| crystal | system | theory | remark | result |
|---|---|---|---|---|
| TiO$_{2}$ glass | one He atom | r²SCAN on r²SCAN+rVV10 geometries | not checked against measurements; a learned potential made the glass | dissolution energy at the most favourable site (referenced to the free gas, negative for binding, 5-cell median) 0.19 eV |
| a-SiC:H (42 at.% H, Si$_{40}$C$_{44}$H$_{60}$) | one Xe atom | r²SCAN+rVV10 | not checked against measurements; the glass is a bond-switching model | dissolution energy at the most favourable site (referenced to the free gas, negative for binding, 5-cell median) 0.60 eV; ZPE-corrected solution energy at the most stable site (relative to the free gas, negative if bound, median of 5 cells) 0.61 eV |
| GeS$_{2}$ glass | one He atom | PBE0-D3(BJ) on r²SCAN+rVV10 geometries | not checked against measurements; a learned potential made the glass | dissolution energy at the most favourable site (referenced to the free gas, negative for binding, 5-cell median) -0.04 eV |
| Si$_{4}$O$_{5}$N$_{2}$ glass | one Kr atom | r²SCAN+rVV10 | not checked against measurements; a learned potential made the glass | dissolution energy at the most favourable site (referenced to the free gas, negative for binding, 5-cell median) 0.03 eV; ZPE-corrected solution energy at the most stable site (relative to the free gas, negative if bound, median of 5 cells) 0.04 eV |
| phosphorus-doped oxide (PSG) with 1 P per 8 Si (Si$_{32}$P$_{4}$O$_{74}$ cell) | one triplet O2 molecule | PBE0-D3(BJ) on r²SCAN+rVV10 geometries | not checked against measurements; the glass is a bond-switching model; the search can miss sites where the gas takes an electron or reacts | dissolution energy at the most favourable site (referenced to the free gas, negative for binding, 5-cell median) -0.22 eV |
| SiO$_{2}$ glass | one Cl2 molecule | PBE0-D3(BJ) on r²SCAN+rVV10 geometries | not checked against measurements; a learned potential made the glass | dissolution energy at the most favourable site (referenced to the free gas, negative for binding, 5-cell median) -0.58 eV |
| methylated silica glass (SiCOH) with equal numbers of methyl groups and Si atoms (simulation cell Si$_{22}$C$_{22}$O$_{33}$H$_{66}$) | one HCl molecule | PBE0-D3(BJ) on r²SCAN+rVV10 geometries | not checked against measurements; the glass is a bond-switching model | dissolution energy at the most favourable site (referenced to the free gas, negative for binding, 5-cell median) -0.43 eV |
| Si$_{2}$N$_{2}$O glass | one Ne atom | r²SCAN on r²SCAN+rVV10 geometries | not checked against measurements; a learned potential made the glass | dissolution energy at the most favourable site (referenced to the free gas, negative for binding, 5-cell median) 0.04 eV |
| amorphous SiN:H containing 20 at.% hydrogen (modeled as Si$_{44}$N$_{62}$H$_{26}$) | one NO molecule | rev-vdW-DF2 on r²SCAN+rVV10 geometries | not checked against measurements; the glass is a bond-switching model; the search can miss sites where the gas takes an electron or reacts; in some cells a lower site may be missing | dissolution energy at the most favourable site (referenced to the free gas, negative for binding, 5-cell median) -0.09 eV |
| a-C:H (36 at.% H, C$_{96}$H$_{54}$) | one CO molecule | r²SCAN+rVV10 | not checked against measurements; the glass is a bond-switching model; for the intact gas, which may also react with the glass | dissolution energy at the most favourable site (referenced to the free gas, negative for binding, 5-cell median) -0.33 eV; ZPE-corrected solution energy at the most stable site (relative to the free gas, negative if bound, median of 5 cells) -0.31 eV |
| amorphous Al2O3 | one H2 molecule | rev-vdW-DF2 on r²SCAN+rVV10 geometries | not checked against measurements; a learned potential made the glass | dissolution energy at the most favourable site (referenced to the free gas, negative for binding, 5-cell median) 0.15 eV |
| a-Si:H (10% H, H$_{12}$Si$_{108}$ cell) | one H2O molecule | r²SCAN+rVV10 | not checked against measurements; a learned potential made the glass; for the intact gas, which may also react with the glass | dissolution energy at the most favourable site (referenced to the free gas, negative for binding, 5-cell median) -0.50 eV; ZPE-corrected solution energy at the most stable site (relative to the free gas, negative if bound, median of 5 cells) -0.46 eV |
| fluorosilicate glass (SiOF) with 7% F (modelled as Si36F8O68) | one Cl2 molecule | r²SCAN+rVV10 | not checked against measurements; the glass is a bond-switching model | dissolution energy at the most favourable site (referenced to the free gas, negative for binding, 5-cell median) -0.50 eV; ZPE-corrected solution energy at the most stable site (relative to the free gas, negative if bound, median of 5 cells) -0.48 eV |
| amorphous SiBCN network in which 8% of the atoms are hydrogen (simulation cell Si$_{28}$B$_{24}$N$_{54}$C$_{8}$H$_{10}$) | one N2 molecule | PBE0-D3(BJ) on r²SCAN+rVV10 geometries | not checked against measurements; the glass is a bond-switching model; for the intact gas, which may also react with the glass; in some cells counted from a lower form of the glass | dissolution energy at the most favourable site (referenced to the free gas, negative for binding, 5-cell median) -0.33 eV |
| amorphous ZrO2 | one H2O molecule | PBE0-D3(BJ) on r²SCAN+rVV10 geometries | not checked against measurements; a learned potential made the glass; for the intact gas, which may also react with the glass | dissolution energy at the most favourable site (referenced to the free gas, negative for binding, 5-cell median) -0.86 eV |
| porous low-k organosilicate glass (SiCOH) with two methyl groups per three Si atoms (simulated as Si$_{27}$C$_{18}$O$_{45}$H$_{54}$) | one triplet O2 molecule | rev-vdW-DF2 on r²SCAN+rVV10 geometries | not checked against measurements; the glass is a bond-switching model; the search can miss sites where the gas takes an electron or reacts | dissolution energy at the most favourable site (referenced to the free gas, negative for binding, 5-cell median) -0.19 eV |
| methyl-terminated OSG (SiCOH) with Me/Si ≈ 0.33 (Si$_{30}$C$_{10}$O$_{55}$H$_{30}$ cell) | one Ne atom | rev-vdW-DF2 on r²SCAN+rVV10 geometries | not checked against measurements; the glass is a bond-switching model | dissolution energy at the most favourable site (referenced to the free gas, negative for binding, 5-cell median) -0.09 eV |
| hybrid organosilica glass (SiCOH) with CH$_{2}$ substituted for one in four bridging oxygens (simulation cell Si$_{32}$C$_{16}$O$_{48}$H$_{32}$) | one Ar atom | PBE0-D3(BJ) on r²SCAN+rVV10 geometries | not checked against measurements; the glass is a bond-switching model | dissolution energy at the most favourable site (referenced to the free gas, negative for binding, 5-cell median) -0.23 eV |
| AlN glass | one N2 molecule | r²SCAN+rVV10 | not checked against measurements; a learned potential made the glass; for the intact gas, which may also react with the glass; in some cells the gas is partly an ion, which semilocal DFT favours | dissolution energy at the most favourable site (referenced to the free gas, negative for binding, 5-cell median) 2.52 eV; ZPE-corrected solution energy at the most stable site (relative to the free gas, negative if bound, median of 5 cells) 2.60 eV |